Simulation summary

beta-silicon nitride, yttrium replacing silicon, charge state -1, free-carrier scattering neglected, directionally averaged; PBEsol (partly with r2SCAN force constants) + T-matrix and Boltzmann transport (remark: the same calculation in r2SCAN missed its lab check on dopants that give free carriers; the defect's scattering is probably a little low; this method makes the pure crystal's conductivity far too high); κ$_{L}$ at 300 K with 1 × 10¹⁷ defects/cm³ 162 W/(m K); phonon thermal conductivity at 300 K and a defect density of 1 × 10¹⁸ cm⁻³ 153 W/(m K); phonon contribution to the thermal conductivity at 300 K with 1 × 10¹⁹ defects per cm³ 112 W/(m K); κ$_{L}$ at 300 K with 1 × 10²⁰ defects/cm³ 47.5 W/(m K)
4H-silicon carbide, tantalum replacing silicon, 4H structure, k site of the Si sublattice, defect charge +1, 1e20 defects per cm³, phonon-carrier scattering excluded, isotropic average; PBEsol (partly with r2SCAN force constants) + T-matrix and Boltzmann transport (remark: the same calculation in r2SCAN missed its lab check on dopants that give free carriers; from a small supercell, whose images affect the defect strongly); κ$_{L}$ (300 K, defect mass perturbation only) 136 W/(m K)
B1 magnesium oxide, titanium replacing magnesium, q = +2, no scattering by free electrons or holes; r2SCAN + T-matrix and Boltzmann transport (remark: this method missed its lab check on dopants that give free carriers; the defect's scattering is probably a little low); κ$_{L}$ at 300 K with 1 × 10¹⁷ defects/cm³ 53.8 W/(m K); phonon thermal conductivity at 300 K and a defect density of 1 × 10¹⁸ cm⁻³ 53.6 W/(m K); phonon contribution to the thermal conductivity at 300 K with 1 × 10¹⁹ defects per cm³ 52.5 W/(m K); κ$_{L}$ at 300 K with 1 × 10²⁰ defects/cm³ 44.4 W/(m K); lattice thermal conductivity at 300 K for a defect concentration of 1 × 10²¹ cm⁻³ 26.5 W/(m K)
indium gallium zinc oxide (space group No. 160), V_O, defects of charge +2 on oxygen sites surrounded by 1 Zn and 3 In, ordered structural model, phonon scattering by carriers ignored, mean over crystal directions; r2SCAN + T-matrix and Boltzmann transport (remark: this method missed its lab check on dopants that give free carriers; the defect's scattering is probably a little low; the real, disordered material conducts heat much less well; a lower structure may have been missed; this charge state may not be the stable one); κ$_{L}$ at 300 K with 1 × 10¹⁷ defects/cm³ 24.8 W/(m K); phonon thermal conductivity at 300 K and a defect density of 1 × 10¹⁸ cm⁻³ 24.7 W/(m K); phonon contribution to the thermal conductivity at 300 K with 1 × 10¹⁹ defects per cm³ 24.0 W/(m K); κ$_{L}$ at 300 K with 1 × 10²⁰ defects/cm³ 20.0 W/(m K); lattice thermal conductivity at 300 K for a defect concentration of 1 × 10²¹ cm⁻³ 11.4 W/(m K)
beta-Ga2O3 (space group C2/m), Zr on Ga's site, octahedral Ga site, charge +1, no free-carrier scattering, 1e20 defects/cm³, averaged over directions; HSE06 (partly with r2SCAN force constants) + T-matrix and Boltzmann transport (remark: the same calculation in r2SCAN missed its lab check on dopants that give free carriers; the defect's scattering is probably a little low); lattice thermal conductivity at 300 K with a boundary scattering length of 20 nm 5.19 W/(m K); lattice thermal conductivity at 300 K with a boundary scattering length of 100 nm 8.08 W/(m K); lattice thermal conductivity at 300 K with a boundary scattering length of 1000 nm 12.0 W/(m K)
hexagonal gallium nitride, yttrium replacing gallium, direction-averaged, at a neutral defect density of 1e20 cm^-3; r2SCAN + T-matrix and Boltzmann transport (remark: this method missed its lab check); lattice thermal conductivity at 300 K with a boundary scattering length of 20 nm 17.6 W/(m K); lattice thermal conductivity at 300 K with a boundary scattering length of 100 nm 40.7 W/(m K); lattice thermal conductivity at 300 K with a boundary scattering length of 1000 nm 75.6 W/(m K)
wurtzite aluminum nitride (space group No. 186), arsenic replacing aluminum, defects of charge +2 at 1×10²⁰ cm⁻³, no scattering by free electrons or holes, mean over crystal directions; HSE06 (partly with r2SCAN force constants) + T-matrix and Boltzmann transport (remark: the same calculation in r2SCAN missed its lab check on dopants that give free carriers; the defect's scattering is probably a little low); lattice thermal conductivity at 300 K with a boundary scattering length of 20 nm 29.3 W/(m K); lattice thermal conductivity at 300 K with a boundary scattering length of 100 nm 62.6 W/(m K); lattice thermal conductivity at 300 K with a boundary scattering length of 1000 nm 111 W/(m K)
zinc blende Ge$_{0.5}$Si$_{0.5}$, antimony replacing germanium, ordered host, defect in charge state +1, excluding free-carrier scattering; PBEsol (partly with r2SCAN force constants) + T-matrix and Boltzmann transport (remark: the same calculation in r2SCAN missed its lab check on dopants that give free carriers; the real, disordered material conducts heat much less well); κ$_{L}$ at 300 K with 1 × 10¹⁷ defects/cm³ 109 W/(m K); phonon thermal conductivity at 300 K and a defect density of 1 × 10¹⁸ cm⁻³ 108 W/(m K); phonon contribution to the thermal conductivity at 300 K with 1 × 10¹⁹ defects per cm³ 99.9 W/(m K); κ$_{L}$ at 300 K with 1 × 10²⁰ defects/cm³ 67.9 W/(m K); lattice thermal conductivity at 300 K for a defect concentration of 1 × 10²¹ cm⁻³ 30.2 W/(m K)
cubic diamond (carbon), cadmium substitutional, q = -2, no scattering by free electrons or holes; HSE06 (partly with r2SCAN force constants) + T-matrix and Boltzmann transport (remark: the same calculation in r2SCAN missed its lab check on dopants that give free carriers; from a small supercell, whose images affect the defect strongly); κ$_{L}$ at 300 K with 1 × 10¹⁷ defects/cm³ 2580 W/(m K); phonon thermal conductivity at 300 K and a defect density of 1 × 10¹⁸ cm⁻³ 2380 W/(m K); phonon contribution to the thermal conductivity at 300 K with 1 × 10¹⁹ defects per cm³ 1590 W/(m K); κ$_{L}$ at 300 K with 1 × 10²⁰ defects/cm³ 506 W/(m K)
zinc blende gallium arsenide, titanium replacing gallium, N$_{defect}$ = 1e20 cm^-3, charge state +1, free-carrier scattering omitted; r2SCAN + T-matrix and Boltzmann transport (remark: this method missed its lab check on dopants that give free carriers; the defect's scattering is probably a little low); κ$_{L}$ (300 K, defect IFC perturbation only) 27.9 W/(m K)
rutile SnO2 (space group P42/mnm), P on O's site, charge +5, P relaxed off the site, like an interstitial beside a vacancy, no free-carrier scattering, 1e20 defects/cm³, averaged over directions; r2SCAN + T-matrix and Boltzmann transport (remark: this method missed its lab check on dopants that give free carriers; the defect's scattering is probably a little low; its structure depends on the supercell's size); κ$_{L}$ (300 K, defect IFC perturbation only) 18.5 W/(m K)
zinc blende indium phosphide, niobium replacing indium, 1×10^20 uncharged defects per cm³, each with 2 unpaired electrons; HSE06 (partly with r2SCAN force constants) + T-matrix and Boltzmann transport (remark: the same calculation in r2SCAN missed its lab check; leaves out scattering by the defect's spin or reorientation; from a small supercell, whose images affect the defect strongly); κ$_{L}$ (300 K, defect mass perturbation only) 63.5 W/(m K); κ$_{L}$ (300 K, defect IFC perturbation only) 49.3 W/(m K)
diamond-cubic germanium (space group No. 227), hydrogen in an interstitial position, N$_{defect}$ = 1e20 cm^-3, charge state +1, free-carrier scattering omitted; r2SCAN + T-matrix and Boltzmann transport (remark: this method missed its lab check on dopants that give free carriers; rough, as an atom is too loosely held to be harmonic); lattice thermal conductivity κ$_{L}$ at 300 K with the defect modeled as a massless force-constant perturbation 52.4 W/(m K)
m-hafnium oxide, yttrium replacing hafnium, defects of charge -1 at 1×10²⁰ cm⁻³, no scattering by free electrons or holes, mean over crystal directions; PBEsol (partly with r2SCAN force constants) + T-matrix and Boltzmann transport (remark: the same calculation in r2SCAN missed its lab check on dopants that give free carriers; the defect's scattering is probably a little low; the host's anharmonic force constants fit less well than usual); κ$_{L}$ (300 K, defect IFC perturbation only) 12.6 W/(m K)
c-indium oxide, beryllium replacing indium, off-center Be at the In(C2) site, charge state -1, defect density 1e20 cm⁻³, electron-phonon scattering not included; r2SCAN + T-matrix and Boltzmann transport (remark: this method missed its lab check on dopants that give free carriers; the defect's scattering is probably a little low); lattice thermal conductivity at 300 K with a boundary scattering length of 20 nm 3.35 W/(m K); lattice thermal conductivity at 300 K with a boundary scattering length of 100 nm 5.41 W/(m K); lattice thermal conductivity at 300 K with a boundary scattering length of 1000 nm 8.98 W/(m K)
wurtzite beryllium oxide, zinc replacing beryllium, charge state -2, free-carrier scattering neglected, directionally averaged; HSE06 (partly with r2SCAN force constants) + T-matrix and Boltzmann transport (remark: the same calculation in r2SCAN missed its lab check on dopants that give free carriers; the defect's scattering is probably a little low); κ$_{L}$ at 300 K with 1 × 10¹⁷ defects/cm³ 381 W/(m K); phonon thermal conductivity at 300 K and a defect density of 1 × 10¹⁸ cm⁻³ 368 W/(m K); phonon contribution to the thermal conductivity at 300 K with 1 × 10¹⁹ defects per cm³ 286 W/(m K); κ$_{L}$ at 300 K with 1 × 10²⁰ defects/cm³ 111 W/(m K); lattice thermal conductivity at 300 K for a defect concentration of 1 × 10²¹ cm⁻³ 29.1 W/(m K)